Computed values

Calculations on PdPtTe₂ (P3̄m1, trigonal) (1 + 1 superlattice) with rev-vdW-DF2 (remark: doubtful: it includes the strain energy of another functional's geometry) yield a formation energy of -0.17 eV/atom.

With PBEsol, we obtain for Cr₃Co (Pm3̄n, cubic) a magnetic moment of 0.33 μB/atom.

With r²SCAN, we obtain for TiNiIn (P63/mmc) a density of 7.824 g/cm³, a mean distance to the nearest neighbour of 2.626 Å, a lattice constant a of 4.456 Å, a lattice constant c of 5.465 Å and a mean distance from Ni to its 11 nearest neighbours of 2.787 Å.

Calculations on ZrTiPt2Si4 (C2/m) (2 + 2 superlattice) with HSEsol yield a calculated band gap of 0.00 eV.

Calculations on Sc3TiNiPt (P4/mmm) (1 + 1 superlattice) with WC yield a calculated band gap of 0.00 eV.

Calculations on SrMgPH (P6̄m2, hexagonal) with HSE06 (remark: doubtful: the cell's symmetry or starting geometry may have kept it from a lower structure) yield a formation energy of -0.86 eV/atom.

With LDA, we obtain for Ru₃Co₂Ni (P3m1, trigonal) a magnetic moment of 0.58 μB/atom.

Calculations on CoAuCuIn (P4₂/mmc, tetragonal) with r²SCAN (remark: not the ground state; doubtful) yield a density of 12.25 g/cm³, a mean distance to the nearest neighbour of 2.711 Å, a lattice constant a of 4.027 Å, a lattice constant c of 7.260 Å and a mean distance from Co to its 14 nearest neighbours of 2.881 Å.